Calculated properties

compound	case	theory	remark	quadrupole coupling C_Q of ¹¹⁵In [MHz]
amorphous InGaZnO4 (cooled at 270 K/ps)	In atom (bonded to 5 O; to 6 O without the defect; 3.68 Å from the defect) at an O vacancy holding two H (charge +2; as one H on metal and a hydroxyl; the missing O was bonded to 1 In, 1 Ga and 2 Zn; nearest metals Ga at 1.8 Å, In at 2.1 Å, Zn at 2.4 Å, Zn at 2.5 Å and In at 3.5 Å)	LAK on r²SCAN geometries	such values missed their lab check, which had only other elements; a learned potential made the glass; the sign means little, as η is near 1	-209